Calculated properties

formula, space group, case, functional, remark, formation energy with Fermi level in mid gap [eV], most stable charge with Fermi level in mid gap [e]
Ga3AlP4, "P-43m, no. 215", "Ti interstitial (Ti_i), ordered structure, atoms exchanged with the bulk elements", r2SCAN with HSE06 band edges, a lower state may be missing; not checked against measurements, 1.61, 1
rhombohedral BaTiO3, "R3m, no. 160", "substitutional Pb on the Ba site (Pb_Ba), using elemental reference phases for the atomic chemical potentials", rev-vdW-DF2 with HSE06 band edges, not checked against measurements, 4.34, 0.00
bromellite (BeO), -, "substitutional Er on the Be site (Er_Be), using elemental reference phases for the atomic chemical potentials", r2SCAN with HSE06 band edges, the guest's 4f shell is frozen; not checked against measurements, 3.63, 1
Al2SbAs, "P-4m2, no. 115", "Cu interstitial (Cu_i), ordered structure, atoms exchanged with the bulk elements", r2SCAN+rVV10 with HSE06 band edges, a lower state may be missing; not checked against measurements, 1.17, 1